PBE gives cubic perovskite SrSnO3 (uniaxial strain ε = +2% along [111]) an energy relative to the unstrained cell of 3.259 meV/atom and a uniaxial stress, positive in tension of 3.907 GPa. r2SCAN gives KCd4P3 (R-3m) (+3% biaxial strain in the (0001) plane) a lowest optical phonon at the zone centre (negative if imaginary) of 36.65 cm⁻¹. PBE gives WIr (#123) a density of states within about 0.2 eV of the Fermi level of 0.442 states/eV per atom and a mean Fermi velocity of 7.747 10⁵ m/s. PBE predicts that Zn4S2SeTe (#160) (remark: doubtful: the gap is so narrow that the bands may be inverted) has a hole mass (harmonic mean over directions) of 0.228 m_e. MACE-MPA-0 (machine-learned potential) gives B1 InN (uniaxial strain ε = +1.6% along [001]) an energy relative to the unstrained cell of 1.945 meV/atom and a uniaxial stress, positive in tension of 2.937 GPa. PET-OMat-S (machine-learned potential) predicts that Sc2InBN4 (#10) has a lowest optical phonon at the zone centre (negative if imaginary) of -91.35 cm⁻¹. LDA gives WMoCuAl5 (#123) (remark: doubtful) a density of states within about 0.2 eV of the Fermi level of 0.119 states/eV per atom. PBEsol predicts that SnGeSi4N8 (Pm) (-3% biaxial strain in the (001) plane) has a mean electron effective mass of 0.49 electron masses. r2SCAN predicts that Li3AgMn2O6 (#12) has a largest spin moment on one atom of 3.030 μB. r2SCAN predicts that La2AlLuO6 (#6) (remark: doubtful) has a hole mass (harmonic mean over directions) of 2.671 m_e. MACE-MPA-0 (machine-learned potential) gives Pd2GeSi (#123) (remark: doubtful: it relaxed to a cell whose proportions differ from the given one's by over 8%) a volume of 15.6 Å³ per atom. PBEsol predicts that Pb3HgS3Se (#6) (remark: doubtful: the gap is so narrow that the bands may be inverted) has a hole mass (harmonic mean over directions) of 0.297 m_e.